DFT results

| crystal | space group | system | functional | remark | result |
|---|---|---|---|---|---|
| rutile titanium dioxide | P4₂/mnm | substitutional copper on the titanium site, charge -1, spin 1, about D2h symmetry, nucleus: Ti with 6 O at 1.90 to 1.99 Å, 2.92 Å from the atom with the most spin, mean of 2 alike | DD-PBE0 on HSE06 geometries | hardly checked against measurements for such a metal | ⁴⁷Ti isotropic hyperfine coupling constant 0.82 MHz; anisotropic HFCC b(⁴⁷Ti) in A∥ = A_iso + 2b 0.18 MHz |
| monoclinic ZrO2 | P21/c | Ti on Zr's site, charge -2, spin 1, about C1 symmetry, nucleus: Ti with 7 O at 2.15 to 2.35 Å, part of the defect and with the most spin | HSE06 | transition-metal guests' couplings missed their lab check; much of the isotropic part may be the PAW potential's error; the orbital term is left out, and may be large | ⁴⁷Ti isotropic hyperfine coupling constant 39.7 MHz |
| tetragonal STO | I4/mcm | titanium vacancy, charge -1, spin 1/2, about C1 symmetry, nucleus: Ti with 6 O at 1.78 to 2.39 Å, 3.39 Å from the atom with the most spin | DD-PBE0 on HSE06 geometries | this charge is never the stable one; the state is in doubt; some of the distortion may be the host's own | ⁴⁷Ti isotropic hyperfine coupling constant -0.32 MHz; anisotropic HFCC b(⁴⁷Ti) in A∥ = A_iso + 2b -0.91 MHz; nuclear quadrupole coupling constant C_Q of ⁴⁷Ti 40.9 MHz; Voronoi atomic spin population ρ 0.005 electrons |